Within r²SCAN+rVV10, H6PdRb2 in Fm-3m is found to have a net moment of 0.00 μB per atom.
Within r2SCAN, Mn4Pd3Ru in I4/mmm is found to have an energy of formation of -0.36 eV per atom.